compound  case  method  remark  result
gaseous RhCp(vtms)(CO)  name: carbonyl(cyclopentadienyl)(vinyltrimethylsilane)rhodium  ωB97M-V//ωB97X-D3(BJ)  -  C 2p weight in the excess-electron MO of the relaxed anion 39 %; Rh 4d weight in the excess-electron MO of the relaxed anion 38 %; C 2s weight in the excess-electron MO of the relaxed anion 10 %; O 2p weight in the excess-electron MO of the relaxed anion 8 %; fraction of the relaxed anion's excess-electron orbital outside the occupied free-atom shells 6 %; root-mean-square radius of the excess electron's orbital at the optimized anion geometry 2.2 angstrom
gaseous LaCl3(py)  name: trichloro(pyridine)lanthanum  ωB97M-V//ωB97X-D3(BJ)  -  C 2p weight in the excess-electron MO of the relaxed anion 71 %; N 2p weight in the excess-electron MO of the relaxed anion 22 %; root-mean-square radius of the excess electron's orbital at the optimized anion geometry 2.1 angstrom
gaseous GaMe2(iPr-amd)  name: (N,N'-diisopropylacetamidinato)dimethylgallium  ωB97M-V//ωB97X-D3(BJ)  the ion is at best metastable  C 2p weight in the excess-electron MO of the relaxed anion 46 %; N 2p weight in the excess-electron MO of the relaxed anion 28 %; H 1s weight in the excess-electron MO of the relaxed anion 8 %; C 2s weight in the excess-electron MO of the relaxed anion 6 %; Ga 4p weight in the excess-electron MO of the relaxed anion 5 %; fraction of the relaxed anion's excess-electron orbital outside the occupied free-atom shells 8 %
gaseous PtHMe(cod)  name: (1,5-cyclooctadiene)hydrido(methyl)platinum  ωB97M-V//ωB97X-D3(BJ)  the ion is at best metastable  C 2p weight in the excess-electron MO of the relaxed anion 59 %; Pt 5d weight in the excess-electron MO of the relaxed anion 15 %; H 1s weight in the excess-electron MO of the relaxed anion 9 %; fraction of the relaxed anion's excess-electron orbital outside the occupied free-atom shells 14 %; root-mean-square radius of the excess electron's orbital at the optimized anion geometry 2.4 angstrom